Computed values

* O vacancy with added H near the amorphous Al2O3/amorphous InGaZn4O7 interface, in the amorphous InGaZn4O7, 2.2 Å away from interface 1: TASK (remark: one site in one model; a metastable level in HSE06; the passivant doesn't stay bonded at the defect; includes a wider rearrangement of the stack; its depth differs with its charge; the same calculation in HSE06 missed its lab check) (+3/+2) charge transition level above the a-InGaZn4O7 VBM 1.14 eV
* O vacancy near the amorphous HfO2/amorphous InGaZn4O7 interface, in the amorphous InGaZn4O7, 0.6 Å away from interface 1: r2SCAN (remark: one site in one model; one charge is only metastable; a nearby site is lower; a lower state of another sort isn't counted; includes a wider rearrangement of the stack; a lower structure may be missing; the same calculation in HSE06 missed its lab check) (+2/+1) charge transition level above the a-InGaZn4O7 VBM 2.33 eV